DFT results

| crystal | space group | theory | result |
|---|---|---|---|
| YTiP2 (yttrium titanium phosphide) | #166 | DFT-r2SCAN | Vzz(Y) 0.91 ×10²¹ V/m²; asymmetry parameter of the electric field gradient at Y 0.00; Vzz(Ti) -1.20 ×10²¹ V/m²; asymmetry parameter of the electric field gradient at Ti 0.00; magnitude of the Ti quadrupole coupling constant 7.18 MHz; frequency of the uppermost Ti NQR line 1.54 MHz |
| CaY2Te3 (calcium yttrium telluride) | #71 | r²SCAN+rVV10 | Vzz(Ca) -0.40 ×10²¹ V/m²; asymmetry parameter of the electric field gradient at Ca 0.20; magnitude of the Ca quadrupole coupling constant 0.395 MHz; frequency of the uppermost Ca NQR line 0.084 MHz; Vzz(Y) 0.73 ×10²¹ V/m²; asymmetry parameter of the electric field gradient at Y 0.51 |
| cubic cesium lead fluoride | - | DFT-r2SCAN | Vzz(Cs) 0.00 ×10²¹ V/m²; Vzz(Pb) 0.00 ×10²¹ V/m²; Vzz(F) 3.78 ×10²¹ V/m²; asymmetry parameter of the electric field gradient at F 0.00 |
| Sr2SnSe4 (strontium tin selenide) | #14 | r²SCAN+rVV10 | Vzz(Sn) 3.47 ×10²¹ V/m²; asymmetry parameter of the electric field gradient at Sn 0.97 |
| InGa3Bi | C2/m | DFT-r2SCAN | Vzz(In) 7.63 ×10²¹ V/m²; asymmetry parameter of the electric field gradient at In 0.04; magnitude of the In quadrupole coupling constant 143 MHz; frequency of the uppermost In NQR line 23.7 MHz; Vzz(Bi) -12.2 ×10²¹ V/m²; asymmetry parameter of the electric field gradient at Bi 0.07 |
| C10H8CdN2O4S | P-421m | r²SCAN+rVV10 | Vzz(Cd) 3.45 ×10²¹ V/m²; asymmetry parameter of the electric field gradient at Cd 0.85; Vzz(O) 13.7 ×10²¹ V/m²; asymmetry parameter of the electric field gradient at O 0.16; magnitude of the O quadrupole coupling constant 8.47 MHz; frequency of the uppermost O NQR line 2.53 MHz |
| CaTi11O20 (calcium titanium oxide) | #2 | r²SCAN+U | Vzz(Ca) -1.86 ×10²¹ V/m²; asymmetry parameter of the electric field gradient at Ca 0.07; magnitude of the Ca quadrupole coupling constant 1.84 MHz; frequency of the uppermost Ca NQR line 0.393 MHz |
| intermetallic YMg2Ag2 | #139 | DFT-r2SCAN | Vzz(Ag) -5.36 ×10²¹ V/m²; asymmetry parameter of the electric field gradient at Ag 0.00 |
| Sr2GdWO6 (strontium gadolinium tungsten oxide) | #12 | r²SCAN+U | Vzz(Sr) -3.77 ×10²¹ V/m²; asymmetry parameter of the electric field gradient at Sr 0.23; magnitude of the Sr quadrupole coupling constant 27.8 MHz; frequency of the uppermost Sr NQR line 4.61 MHz; Vzz(Gd) -8.98 ×10²¹ V/m²; asymmetry parameter of the electric field gradient at Gd 0.97 |
| CsTl2In3I6 (cesium thallium indium iodide) | #12 | r²SCAN+rVV10 | Vzz(Cs) 6.74 ×10²¹ V/m²; asymmetry parameter of the electric field gradient at Cs 0.15; magnitude of the Cs quadrupole coupling constant 0.559 MHz; frequency of the uppermost Cs NQR line 0.120 MHz; Vzz(Tl) -6.31 ×10²¹ V/m²; asymmetry parameter of the electric field gradient at Tl 0.22 |
| NaTlCaBr4 (sodium thallium calcium bromide) | #74 | r²SCAN+rVV10 | Vzz(Na) -0.64 ×10²¹ V/m²; asymmetry parameter of the electric field gradient at Na 0.85; magnitude of the Na quadrupole coupling constant 1.61 MHz; frequency of the uppermost Na NQR line 0.900 MHz; Vzz(Tl) 3.03 ×10²¹ V/m²; asymmetry parameter of the electric field gradient at Tl 0.48 |
| Ca3Pd2Sn4 | C2/m | DFT-r2SCAN | Vzz(Pd) 4.61 ×10²¹ V/m²; asymmetry parameter of the electric field gradient at Pd 0.00; magnitude of the Pd quadrupole coupling constant 73.5 MHz; frequency of the uppermost Pd NQR line 22.0 MHz |
| AgB2CuF8 | #164 | DFT-r2SCAN | Vzz(Ag) -3.48 ×10²¹ V/m²; asymmetry parameter of the electric field gradient at Ag 0.00; Vzz(Cu) -1.11 ×10²¹ V/m²; asymmetry parameter of the electric field gradient at Cu 0.00; magnitude of the Cu quadrupole coupling constant 5.91 MHz; frequency of the uppermost Cu NQR line 2.95 MHz |
| ErPN2 | P21/m | DFT-r2SCAN | Vzz(P) 3.02 ×10²¹ V/m²; asymmetry parameter of the electric field gradient at P 0.93 |
| CsLi6IrO6 (cesium lithium iridium oxide) | #166 | DFT-r2SCAN | Vzz(Cs) -13.2 ×10²¹ V/m²; asymmetry parameter of the electric field gradient at Cs 0.24; magnitude of the Cs quadrupole coupling constant 1.09 MHz; frequency of the uppermost Cs NQR line 0.233 MHz; Vzz(Li) 0.197 ×10²¹ V/m²; asymmetry parameter of the electric field gradient at Li 0.34 |
| Hf4NiCuP2 (hafnium nickel copper phosphide) | #6 | DFT-r2SCAN | Vzz(Ni) -3.16 ×10²¹ V/m²; asymmetry parameter of the electric field gradient at Ni 0.64; magnitude of the Ni quadrupole coupling constant 12.4 MHz; frequency of the uppermost Ni NQR line 6.60 MHz; Vzz(Cu) 3.27 ×10²¹ V/m²; asymmetry parameter of the electric field gradient at Cu 0.89 |
| Ce3Co11B4 (cerium cobalt boride) | #191 | DFT-r2SCAN | Vzz(B) -0.16 ×10²¹ V/m²; asymmetry parameter of the electric field gradient at B 0.00; magnitude of the B quadrupole coupling constant 0.154 MHz; frequency of the uppermost B NQR line 0.077 MHz |
| Sc10Ga3Ge3 | P-62m | DFT-r2SCAN | Vzz(Ga) 8.28 ×10²¹ V/m²; asymmetry parameter of the electric field gradient at Ga 0.13; magnitude of the Ga quadrupole coupling constant 34.2 MHz; frequency of the uppermost Ga NQR line 17.2 MHz; Vzz(Ge) 8.63 ×10²¹ V/m²; asymmetry parameter of the electric field gradient at Ge 0.07 |
| BrCGd | #12 | r²SCAN+rVV10 | Vzz(Br) 2.97 ×10²¹ V/m²; asymmetry parameter of the electric field gradient at Br 0.01; magnitude of the Br quadrupole coupling constant 22.2 MHz; frequency of the uppermost Br NQR line 11.1 MHz |
| Zr2IrGe | P21/m | DFT-r2SCAN | Vzz(Ge) -3.51 ×10²¹ V/m²; asymmetry parameter of the electric field gradient at Ge 0.78; magnitude of the Ge quadrupole coupling constant 16.6 MHz; frequency of the uppermost Ge NQR line 2.63 MHz |
| intermetallic ScTa4Mn5 | #123 | DFT-r2SCAN | Vzz(Sc) -1.55 ×10²¹ V/m²; asymmetry parameter of the electric field gradient at Sc 0.00; magnitude of the Sc quadrupole coupling constant 8.27 MHz; frequency of the uppermost Sc NQR line 1.77 MHz |
| La4OSbSn | #63 | r²SCAN+rVV10 | Vzz(O) 0.27 ×10²¹ V/m²; asymmetry parameter of the electric field gradient at O 0.47; magnitude of the O quadrupole coupling constant 0.165 MHz; frequency of the uppermost O NQR line 0.047 MHz |
| Zr4Se5S | C2/m | DFT-r2SCAN | Vzz(S) -0.59 ×10²¹ V/m²; asymmetry parameter of the electric field gradient at S 0.41; magnitude of the S quadrupole coupling constant 0.990 MHz; frequency of the uppermost S NQR line 0.508 MHz |
| La2Pd4AgP3 (lanthanum palladium silver phosphide) | #115 | DFT-r2SCAN | Vzz(La) 2.32 ×10²¹ V/m²; asymmetry parameter of the electric field gradient at La 0.01; magnitude of the La quadrupole coupling constant 11.6 MHz; frequency of the uppermost La NQR line 2.48 MHz; Vzz(Ag) 6.67 ×10²¹ V/m²; asymmetry parameter of the electric field gradient at Ag 0.00 |
| O24P6Ta3W | #146 | r²SCAN+U | Vzz(W) 1.53 ×10²¹ V/m²; asymmetry parameter of the electric field gradient at W 0.00 |
| BaSrZn2Si2 (barium strontium zinc silicide) | #164 | DFT-r2SCAN | Vzz(Ba) -7.44 ×10²¹ V/m²; asymmetry parameter of the electric field gradient at Ba 0.00; magnitude of the Ba quadrupole coupling constant 42.4 MHz; frequency of the uppermost Ba NQR line 21.2 MHz; Vzz(Sr) -1.31 ×10²¹ V/m²; asymmetry parameter of the electric field gradient at Sr 0.00 |
| intermetallic Zr2Au4Zn3 | #12 | DFT-r2SCAN | Vzz(Zr) 4.09 ×10²¹ V/m²; asymmetry parameter of the electric field gradient at Zr 0.73; magnitude of the Zr quadrupole coupling constant 17.4 MHz; frequency of the uppermost Zr NQR line 4.81 MHz |
| intermetallic Ta6CrAl | #200 | DFT-r2SCAN | Vzz(Ta) 25.5 ×10²¹ V/m²; asymmetry parameter of the electric field gradient at Ta 0.69; magnitude of the Ta quadrupole coupling constant 1952 MHz; frequency of the uppermost Ta NQR line 397 MHz; Vzz(Cr) 0.00 ×10²¹ V/m²; Vzz(Al) 0.00 ×10²¹ V/m² |
| Cs2UO2Se2 | C2/m | r²SCAN+rVV10 | Vzz(Cs) 3.21 ×10²¹ V/m²; asymmetry parameter of the electric field gradient at Cs 0.50; magnitude of the Cs quadrupole coupling constant 0.266 MHz; frequency of the uppermost Cs NQR line 0.056 MHz; Vzz(U) 42.6 ×10²¹ V/m²; asymmetry parameter of the electric field gradient at U 0.59 |
| Rb2NaNbTe4 (rubidium sodium niobium telluride) | #121 | r²SCAN+rVV10 | Vzz(Te) 3.69 ×10²¹ V/m²; asymmetry parameter of the electric field gradient at Te 0.07 |
| Rb3CdZn2F9 (rubidium cadmium zinc fluoride) | #164 | DFT-r2SCAN | Vzz(Cd) -1.06 ×10²¹ V/m²; asymmetry parameter of the electric field gradient at Cd 0.00; Vzz(Zn) 0.186 ×10²¹ V/m²; asymmetry parameter of the electric field gradient at Zn 0.00; magnitude of the Zn quadrupole coupling constant 0.548 MHz; frequency of the uppermost Zn NQR line 0.164 MHz |
| K3HoBi2Se6 (potassium holmium bismuth selenide) | #12 | r²SCAN+rVV10 | Vzz(Bi) -2.28 ×10²¹ V/m²; asymmetry parameter of the electric field gradient at Bi 0.01; magnitude of the Bi quadrupole coupling constant 23.3 MHz; frequency of the uppermost Bi NQR line 3.88 MHz |